Simulation summary

We ran PET-OMAD-S (machine-learned potential) on TiTaN2 in P-3m1 and found that its compression modulus is 285 GPa. We ran PET-OMat-S+D3(BJ) (machine-learned potential) on Ag2InAlTe4 in #82 and found that its compression modulus is 45 GPa.